- AgCrP2Se6 (C2): GGA-PBE CBM effective mass 0.91 m₀
- 2H-MoTe2 (P63/mmc): GLLB-SC CBM effective mass 0.53 m₀
- CuAg2TeS3Cl (Cm): GGA-PBE (remark: doubtful) CBM effective mass 0.29 m₀
- NiZnRb2Cl6 (P-3m1): GGA-PBEsol (remark: doubtful) CBM effective mass 2.52 m₀